Simulation summary

When ZnCu2SiO4 [No. 12] is calculated with DFT-PBEsol, the K_0 is 162 GPa. We ran HISS+SOC on PdAuCa2 [No. 123] and found that its calculated band gap is 0.0 eV. We ran DFT (r2SCAN) on GaPtYSr [No. 38] and found that its average DOS within approximately ±0.2 eV of the Fermi level is 0.662 states/eV per atom, its Fermi velocity averaged over the Fermi surface is 3.429 10⁵ m/s, its polarization-averaged intraband plasma energy is 3.068 eV and its direction-averaged ρλ is 21.86 10⁻¹⁶ Ω m². When Zn5AgSi [P4/mmm] is calculated with r2SCAN+SOC, the ΔH_f is 0.1 eV per atom. We ran evGW0@r2SCAN on Ga2In4P3As3 [No. 156] and found that its calculated band gap is 0.9 eV. When IrVZr [No. 74] is calculated with BEEF-vdW, the average DOS within approximately ±0.2 eV of the Fermi level is 0.790 states/eV per atom. We ran DFT (r2SCAN) on Sn2Ge4SiC [No. 42] and found that its ΔH_f is 0.3 eV per atom. When ZrPtIn [P63/mmc] is calculated with PET-OMAD-S (machine-learned potential), the C44 is 36.90 GPa, the Poisson's ratio from the Hill-averaged bulk and shear moduli is 0.383, the polycrystalline P-wave velocity is 4.019 km/s, the transverse elastic wave velocity in the polycrystal is 1.751 km/s and the elastic-constant Debye temperature T_D is 221.0 K. When Sc3Zn2Ga [P-3m1] (-1.6% biaxial strain in the (0001) plane) is calculated with PET-OMat-S (machine-learned potential), the energy relative to the unstrained structure is 5.974 meV atom⁻¹ and the mean in-plane normal stress in the tension-positive convention is -3.270 GPa. When Ga5B3P8 [R3m] is calculated with DFT-PBEsol, the C13 is 49.49 GPa, the C33 is 249.8 GPa, the C44 is 61.84 GPa, the Poisson's ratio from the Hill-averaged bulk and shear moduli is 0.228, the calculated Vickers hardness (empirical relation) is 10.30 GPa and the polycrystalline P-wave velocity is 7.058 km/s. We ran MACE-MPA-0 (machine-learned potential) on La4Se3O4 [No. 38] and found that its ΔH_f is -3.0 eV per atom. We ran hybrid DFT (HSE06) on Cu5Si [No. 155] (constrained to the Cu5Ge lattice) (remark: without LO-TO splitting) and found that its highest phonon wavenumber at q = 0 (without LO–TO splitting) is 238 cm^-1. We ran hybrid DFT (HSE06) on Zr3Ba4O10 [No. 139] (remark: without LO-TO splitting) and found that its highest phonon wavenumber at q = 0 (without LO–TO splitting) is 703 cm^-1. We ran DFT (LDA) on V3TiO6 [No. 146] and found that its calculated band gap is 0.0 eV. We ran DFT (r2SCAN) on NaLi3Cu4S4 [C2/m] and found that its ΔH_f is -0.8 eV per atom. When Zr2MgN [No. 160] is calculated with DFT (r2SCAN), the phonon-limited basal-plane resistivity at room temperature is 28.45 uOhm cm, the phonon-induced electrical resistivity in the c direction at room temperature is 44.41 uOhm cm, the electron-phonon coupling constant λ is 0.395 and the electronic mean free path at room temperature is 5.497 nm.